Calculations on PtSeO3 (P2_1/m) with HSE06 hybrid DFT yield a calculated energy band gap of 3.2 eV.
With rVV10, we obtain for a sheet of VSCl (C2/m) (2 layers) a work function φ of 5.5 eV.
Calculations on the (001) surface of TaPt (Pmma) (9.9 Å film) with MVS yield a mean density of states in a window of roughly ±0.2 eV centred on E_F of 0.745 states/eV per atom.
Calculations on BaTeS3 (Pnma) with r2SCAN meta-GGA yield an a of 7.555 Å, a unit-cell parameter b of 6.965 Å and a c-axis lattice parameter of 11.06 Å.
With r2SCAN meta-GGA, we obtain for Ba5SrTiO8 (Immm) a conduction-band effective mass of 0.65 mₑ.
Calculations on Zr3Ti3Ta2N2 (Fmmm) with DFT (PBEsol) (remark: doubtful: the cell and its end members may not have kept one structure) yield an E_mix (ref. Ti3TaN and Zr3TaN, both Pm-3m) of 19.41 meV atom⁻¹.
With vdW-DF3-opt1, we obtain for Ca2RhPd3Ge4 (P-4m2) a mean density of states in a window of roughly ±0.4 eV centred on E_F of 0.450 states/eV per atom, a G_H of 35.67 GPa, an E_VRH of 96.54 GPa, an elastic tensor component C11 of 143.0 GPa, an elastic tensor component C12 of 74.33 GPa and an elastic tensor component C13 of 101.7 GPa.
Calculations on Mn4CuAl5 (P4/mmm) with DFT (PBEsol) yield a mean density of states in a window of roughly ±0.2 eV centred on E_F of 0.497 states/eV per atom, a spin polarization around the Fermi energy of -31.87 %, a G_H of 82.88 GPa, an E_VRH of 208.4 GPa, an elastic tensor component C11 of 287.6 GPa and an elastic tensor component C12 of 62.15 GPa.